Calculated properties

| Compound | Symmetry | Case | Method | Net magnetic moment [μB/atom] |
|---|---|---|---|---|
| SbVSe4 | P-6m2 | biaxial ε_∥ = -1%, (0001) plane | DFT (LDA) | 0.14 |
| MoTiTe4 | P4/mmm | ε_biax = +1.5% in the (001) plane, all other strains zero | WC | 0.42 |
| GaCrP | P-62m | - | DFT (LDA) | 0.00 |
| Mn2Ni | P4/nmm | - | optB86b-vdW | 0.32 |
| AgCrS2 | R3m | - | DFT-PBEsol | 0.75 |
| MnFePtNi5 | Pmmm | - | DFT-PBEsol | 1.22 |
| CoCu3 | Cmmm | +3% uniaxial strain along [100], other dimensions held | BLYP | 0.34 |
| GdAuIn | P-62m | - | DFT-PBE | 2.38 |
| Ta2VMn3Ga3 | Ima2 | - | DFT-PBE | 0.44 |
| VTiO4 | Cmmm | - | revPBE | 0.17 |
| Sr3RuFeO7 | I4mm | - | PBE+U | 0.00 |
| CoVAsO6 | Cc | - | DFT-PBEsol | 0.33 |
| FePdNi2 | P4/mmm | - | DFT (LDA) | 1.14 |
| Mn2GaAlPb2 | P4mm | on the lattice of Mn2GaAlSn2 | SCAN | 1.11 |
| Ba2Cu2CrO5 | Immm | - | DFT-r2SCAN | 0.00 |
| Cs2VF5 | Cmcm | - | PBE+U | 0.25 |